DFT results

A two-dimensional crystal of InTe (constrained to the InSe lattice) was studied in PBEsol, where its calculated Eg (direct) equals 1.775 eV.

Within SevenNet-l3i5 (machine-learned potential), Ba2ZrHfO6 in Fm-3m is found to have an average volume per atom of 15.1 Å³ per atom.

Within MS2, a two-dimensional crystal of ordered ZrSe1.5S0.5 (in-plane εxx = εyy = -1.5%) is found to have a direction-averaged hole mass mh (harmonic mean) of 0.203 m_e, an E_strain of 5.691 meV atom⁻¹ and a mean in-plane 2D stress (positive = tensile) of -1.361 N/m.

InSc2BN4 in Cm (-0.75% (010) biaxial strain) was studied in PBEsol, where its longest center-to-vertex distance in the Sc coordination polyhedron equals 2.296 Å and its strain perpendicular to the (010) plane equals 1.034 %.